Simulation summary

We ran DD-PBE0 on HSE06 geometries on the (Mg_C–Sn_C) defect complex in diamond (C) (charge -1, spin 1/2, about C1 symmetry, nucleus: C with 4 C at 1.45 to 1.65 Å and 1 Mg at 1.84 Å, 3.07 Å from the atom with the most spin) and found that its ¹³C isotropic hyperfine parameter a_iso is -14.9 MHz, its dipolar ¹³C hyperfine coupling constant T (A∥ = a_iso + 2T) is 1.65 MHz and its spin-up minus spin-down electron count in the atom's Voronoi cell is 0.011 electrons. When the (O_C–Ti_Si) defect complex in 4H-SiC (4H polytype, charge +1, spin 1/2, on the hexagonal site of C and the quasi-cubic site of Si, about Cs symmetry, nucleus: C with 3 Si at 1.85 to 1.86 Å and 1 Ti at 2.14 Å, 2.14 Å from the atom with the most spin) is calculated with r2SCAN on HSE06 geometries (remark: in a test radical the isotropic part was over 25% off the all-electron value), the ¹³C isotropic hyperfine parameter a_iso is -14.4 MHz and the dipolar ¹³C hyperfine coupling constant T (A∥ = a_iso + 2T) is -0.78 MHz.